{"compound": "cubic AlAs", "method": "TPSS", "ΔH_f [eV atom⁻¹]": -0.49, "experiment": "formation enthalpy -116.3 kJ/mol (zincblende, 300 K)"}
{"compound": "Nb₂W₈Mo", "space_group": "C2/m, No. 12", "method": "rev-vdW-DF2", "mean density of states in a window of roughly ±0.4 eV centred on E_F [states/eV per atom]": 0.427}
{"compound": "Sc₂Cr₂CSi₂", "space_group": "C2/m, No. 12", "system": "(100) facet, 12.7 Å thick film", "method": "DFT-PBEsol", "specific surface energy [J m-2]": 2.81}
{"compound": "NiBiAsO₅", "space_group": "P1̄, No. 2", "system": "neutral Ni-on-As antisite, 32 atoms/cell", "method": "DFT-r2SCAN", "total magnetization of the cell [μ_B]": 9, "largest atomic spin magnetic moment [μ_B]": 1.668}
{"compound": "Pd₈Te", "space_group": "I4/mmm, No. 139", "method": "PET-MAD-S 1.6 (machine-learned potential)", "volume [Å³ per atom]": 15.5}
{"compound": "LaPdIn", "space_group": "P31m", "method": "DFT-r2SCAN", "mean density of states in a window of roughly ±0.4 eV centred on E_F [states/eV per atom]": 0.656}
{"compound": "CoTeS", "system": "Se replacing S in a sheet, substituted fraction x = 1/12", "method": "r2SCAN+SOC", "remark": "doubtful", "work function [eV]": 4.58}
{"compound": "Sc₄Pd₂AuIn", "space_group": "R3̄m, No. 166", "system": "(112̄0) facet, 11.8 Å thick film", "method": "DFT-HSE06", "remark": "doubtful: it includes the strain energy of another functional's geometry", "specific surface energy [J m-2]": 1.16}
{"compound": "PtSbAs", "space_group": "P2₁/c, No. 14", "system": "(100) facet, 12.5 Å thick film", "method": "DFT-PBEsol", "specific surface energy [J m-2]": 0.92}
{"compound": "V₅Se₂S₂", "space_group": "C2/m, No. 12", "system": "(001) facet, 12.9 Å thick film", "method": "DFT-PBEsol", "calculated electronic band gap [eV]": 0.00}
{"compound": "Rb3As2", "space_group": "C2/c", "system": "(110) surface, 18.9 Å film", "method": "HISS", "work function [eV]": 1.91}
{"compound": "Pd4Cu3Ga", "space_group": "I4/mmm", "system": "neutral Pd-on-Ga antisite, 32-atom cell, from the pure elements", "method": "DFT-PBEsol", "formation enthalpy [eV]": 2.13}
{"compound": "LaSbO4", "space_group": "C2/c", "system": "(001) surface, 10.2 Å film", "method": "PBEsol+D3(BJ)", "E_vac − E_CBM [eV]": 3.54}
{"compound": "La₃GaSi", "space_group": "P2₁/m, No. 11", "system": "(100) facet, 13.7 Å thick film", "method": "DFT-r2SCAN", "remark": "doubtful: it includes the strain energy of another functional's geometry", "specific surface energy [J m-2]": 1.03}
{"compound": "TaV5W6", "system": "(001) film, about 13 Å thick ({110} on the underlying cubic axes), with Ti for the outermost V", "method": "DFT-PBEsol", "avg. NN distance r_NN [angstrom]": 2.643, "thickness excluding van der Waals radii [angstrom]": 11.00, "d_NN between a substituted site and the rest of the film [angstrom]": 2.646}
{"compound": "In₂Ga₂Al₂PN₅", "space_group": "C2, No. 5", "method": "DFT-PBEsol", "volume [Å³ per atom]": 13.6}
{"compound": "Ba3Au", "space_group": "Cmcm", "system": "(110) surface, 8.4 Å film", "method": "DFT-r2SCAN", "mean density of states in a window of roughly ±0.2 eV centred on E_F [states/eV per atom]": 1.328}
{"compound": "Pb5CdSe3Te3", "space_group": "Pmm2", "system": "neutral Te vacancy (site 3 of 3), 24-atom cell, from the pure elements", "method": "SevenNet-0 (machine-learned potential)", "formation enthalpy [eV]": 1.01}
{"compound": "Cd₃O₂S", "space_group": "Cc, No. 9", "system": "(010) facet, 17.0 Å thick film", "method": "AM05", "remark": "doubtful: it includes the strain energy of another functional's geometry", "specific surface energy [J m-2]": 0.56}
{"compound": "Cs₃TaO₄", "space_group": "I4̄2m, No. 121", "method": "DFT-r2SCAN", "electron band mass [m_0]": 0.49}
{"compound": "ordered Hf₀.₅Ti₀.₅Au", "space_group": "C2/m, No. 12", "method": "DFT (LDA)", "remark": "doubtful: it includes the strain energy of another functional's geometry", "ΔH_f [eV atom⁻¹]": -0.44}
{"compound": "La₂Pt₄AuSn₃", "space_group": "P4̄m2, No. 115", "system": "neutral vacant Pt site (site 3 of 3), 30 atoms/cell", "method": "DFT-PBEsol", "average displacement of first-nearest-neighbor atoms away from the defect site [angstrom]": -0.069, "maximum displacement of a host atom from its unrelaxed position [angstrom]": 0.211}
{"compound": "Au3In4Sb2", "space_group": "Immm", "system": "(100) surface, 9.3 Å film", "method": "HISS", "calculated electronic band gap [eV]": 0.00}
{"compound": "Ge5Si3C2", "space_group": "Imm2", "method": "DFT (LDA)", "mean density of states in a window of roughly ±0.2 eV centred on E_F [states/eV per atom]": 0.105}
{"compound": "ordered In₀.₅Ga₀.₅Se₀.₁₂₅S₀.₁₂₅Te₀.₇₅", "space_group": "Pm, No. 6", "method": "DFT-PBEsol", "ρ_calc [g/cm3]": 6.644, "avg. NN distance r_NN [angstrom]": 2.872, "a-axis length [angstrom]": 7.182, "length of lattice vector b [angstrom]": 4.169, "lattice parameter c [angstrom]": 13.70, "β (conventional cell) [degrees]": 100.3}
{"compound": "ordered Sn₀.₀₆₂₅Si₀.₄₃₇₅Ge₀.₅", "space_group": "P3m1, No. 156", "system": "neutral vacant Ge site (site 2 of 4), 32-atom host supercell, chemical potentials taken from the elemental phases", "method": "DFT-r2SCAN", "formation enthalpy [eV]": 3.61}
{"compound": "Rb₂ScSbTe₄", "space_group": "P2/m, No. 10", "method": "mBEEF", "ΔH_f [eV atom⁻¹]": -1.01}
{"compound": "ordered W₀.₅Mo₀.₅S₀.₅Se₁.₅", "space_group": "P2₁/m, No. 11", "system": "sheet, 4-layer", "method": "r2SCAN+D3(BJ)", "electron band mass [m_0]": 1.19}
{"compound": "Mg₃RhAl₃Si₂", "space_group": "P31m, No. 157", "system": "neutral vacant Si site, 54-atom host supercell, chemical potentials taken from the elemental phases", "method": "BEEF-vdW", "remark": "doubtful: it includes the strain energy of another functional's geometry", "formation enthalpy [eV]": 0.79}
{"compound": "A15 V₃Co", "system": "Ir replacing vanadium, substituted fraction x = 1/24", "method": "DFT-PBEsol", "mean density of states in a window of roughly ±0.4 eV centred on E_F [states/eV per atom]": 1.101}
{"compound": "NbS2H", "space_group": "R3m", "method": "rev-vdW-DF2", "ΔH_f [eV atom⁻¹]": -0.99}
{"compound": "Pb₅HgTe₆", "space_group": "C2/m, No. 12", "method": "revPBE0", "remark": "doubtful", "calculated widest DOS gap near the Fermi level E_F [eV]": 0.885, "calculated highest occupied to lowest unoccupied eigenvalue gap [eV]": 0.885}